Within PBEsol, AsCaNi (No. 194) (wavelength: 633, thickness: 10) is found to have a reflectance difference between polarizations at 633 nm of 22 points, a mean absorption cross section per unit volume of a small sphere in water at wavelengths from 400 to 700 nm of 29.8 μm² per μm³, a mean absorption cross section per unit volume of a small sphere in water at wavelengths from 700 to 1350 nm of 6.2 μm² per μm³ and a mean interband contribution to Im ε between 800 and 2500 nm of 16.5. Li2P2Zr (No. 164) was studied in r²SCAN, where its net spin moment equals 0.00 μ_B/atom. SrMgHF3 (Cmc21) was studied in the Bethe-Salpeter equation (on r2SCAN's bands), where its BSE binding energy of the lowest singlet exciton equals 1.746 eV, its energy of the first bright exciton relative to the lowest singlet exciton equals 0.000 meV, its total oscillator strength of the lowest bright exciton equals 3.51 per nm³, its oscillator strength of the first bright exciton along its strongest polarization direction equals 10.5 per nm³ and its singlet–triplet exchange splitting of the lowest exciton equals 707.5 meV. Within r2SCAN+rVV10, at 0 K, by one route, Na2LiNbSe4 (C2) is found to have a Psp of 29.0 μC/cm². Within PBEsol, α-yttrium dicarbide is found to have a logarithmic average phonon frequency ω_log of 25.5 meV, a λL (clean limit) of 35 nm, a clean-limit coherence length of 351 nm, a superconducting gap variation over the Fermi surface of 25 % and a product λ⟨ω²⟩ of EPC constant and mean square phonon frequency of 1111 meV². Cd3P8Si6 (No. 212) was studied in r2SCAN, of the electrons alone, at long wavelengths, where its double refraction equals 0.000 and its optical index n equals 3.120. Al3B4HfMg4 (No. 187) was studied in r²SCAN, where its net spin moment equals 0.00 μ_B/atom. K6HgTeSe3 (P63mc) was studied in r2SCAN+rVV10, where its theoretical min. direct gap equals 1.53 eV. As2K2O6Ti (No. 166) was studied in r²SCAN, where its net spin moment equals 0.00 μ_B/atom. Within r²SCAN, MgO4Y2 (No. 227) is found to have a formation energy of -3.43 eV atom⁻¹. Within a learned potential, at 300 K with vibrations, on a structure that the potential relaxed and DFT didn't, LiNi3O4 (No. 221) is found to have a finite-temperature volume V at 300 K (MLIP, vibrations included) of 8.53 Å^3/atom. H2NiTi2 (No. 139) was studied in r²SCAN, where its maximum zone-center phonon frequency without the nonanalytic correction equals 1320 1/cm, its lowest optical phonon frequency equals 173 1/cm and its H vibrational wavenumber (in phase with its own images) equals 1234 1/cm.